Simulation summary

Compound & Case & Method & Remark & Minimum segregation energy over all sites, relative to an interstitial site in bulk Cu (negative if bound) [eV] \\
\hline
N segregated at the Σ9 (221)[1-10] symmetric tilt grain boundary in fcc Cu & one impurity atom per 0.77 nm² & RPBE & the same calculation in r2SCAN missed its lab check & -0.39 \\